Within r2SCAN+rVV10, α′-Ag₃In (Pm-3m) is found to have a D(E) averaged from about 0.2 eV below to about 0.2 eV above E_F of 0.283 states/eV per atom and a Fermi velocity averaged over the Fermi surface of 12.84 10⁵ m/s. Within HISS+SOC, Ca₃Nb₂O₈ (C2/m) is found to have a calculated lowest direct bandgap of 6.756 eV. Sc4Nb4SnGe3 (I4mm) was studied in PET-OMAD-S (machine-learned potential), where its enthalpy of formation equals -0.63 eV/atom. L12 Pt3Ag (Pm-3m) (+0.8% uniaxial strain along [001]) was studied in HSE06, where its Fermi velocity averaged over the Fermi surface equals 5.505 10⁵ m/s, its total energy per atom referenced to zero strain equals 0.401 meV/atom and its σ (uniaxial, tension positive) equals 0.961 GPa.